Simulation summary

| compound | symmetry | functional | remark | E<sub>form</sub> [eV atom⁻¹] |
|---|---|---|---|---|
| trigonal Ti<sub>3</sub>AsO<sub>2</sub> | P-3m1 | HSE06 hybrid DFT | - | -1.7 |
| trigonal AuCo<sub>5</sub>Sn<sub>6</sub> intermetallic | P-3m1 | DFT-LDA | doubtful | -0.2 |